First-principles data

Formula & Symmetry & System & Theory & Remark & Result & observed \\
\hline
In2GaSb3 & C2/m & (001) surface, 16.8 Å film & HISS & doubtful: it includes the strain energy of another functional's geometry & surface energy γ 0.22 J/m^2 & - \\
Ir6TaZr & P4/mmm, #123 & neutral point defect V_Ta, supercell size: 32 atoms & r2SCAN meta-GGA & - & near-Fermi-level density of states (DOS, window half-width ≈ 0.4 eV) 0.711 states/eV per atom & - \\
Cu6Zn & R-3 & (10-11) surface, 12.7 Å film & r2SCAN meta-GGA & - & mean nearest-neighbour distance 2.480 Å; height difference between the highest and lowest nuclei in the film 11.85 Å; closest atom–atom distance 2.406 Å & - \\
CaPd2In7 & I4/mmm & - & GGA-PBEsol & - & bulk modulus 67 GPa & - \\
SnSiGe2 & P-4m2, #115 & point defect Pb_Si (site 1 of 2), substitution level 1/8 & r2SCAN+SOC & doubtful: it includes the strain energy of another functional's geometry & substitution energy 0.49 eV & - \\
SnCa2S4 & Pbam, #55 & - & DD-PBE0 & - & theoretical largest energy gap near the Fermi level 1.859 eV; theoretical energy separation between the highest filled and lowest empty states 1.859 eV & SnCa2S4 (orthorhombic): band gap = 2.32 eV \\
Sn6V6Y & P6/mmm, #191 & point defect In_Sn (6-fold site), dopant: In, 16.7% & r2SCAN meta-GGA & - & lattice parameter along the a axis 5.463 Å; lattice parameter c 9.314 Å; avg. dopant–NN distance (6 neighbors) 2.816 Å; relative change in volume per atom 0.499 % & - \\
Mg6S5Se & C2/m, #12 & point defect Te_Se, substitution level 1/6 & HISS & - & theoretical largest energy gap near the Fermi level 3.865 eV; theoretical energy separation between the highest filled and lowest empty states 3.865 eV & - \\
AlRh2Nb & P4/mmm, #123 & neutral point defect V_Al, supercell size: 32 atoms & HSE06 hybrid DFT & - & near-Fermi-level density of states (DOS, window half-width ≈ 0.4 eV) 0.527 states/eV per atom & - \\
Os2YSi2 & I4/mmm, #139 & neutral point defect Os_i, supercell size: 25 atoms & WC & - & near-Fermi-level density of states (DOS, window half-width ≈ 0.4 eV) 0.528 states/eV per atom & - \\
CaCuO2 & P4/mmm & - & GGA-PBEsol & - & near-Fermi-level density of states (DOS, window half-width ≈ 0.4 eV) 0.181 states/eV per atom & - \\
Ga3P2As & P3m1, #156 & neutral point defect As_Ga (site 4 of 6), 48-site supercell, all Δμ = 0 relative to the elemental phases & HSE06 hybrid DFT & doubtful: it includes the strain energy of another functional's geometry & defect formation enthalpy ΔH_f 2.71 eV & - \\